First-principles data

## ZnSiP2 (Pmn2_1, no. 31)
HSE06 hybrid DFT results
remark: doubtful: it includes the strain energy of another functional's geometry
ΔE relative to the I-42d configuration: 90.83 meV per atom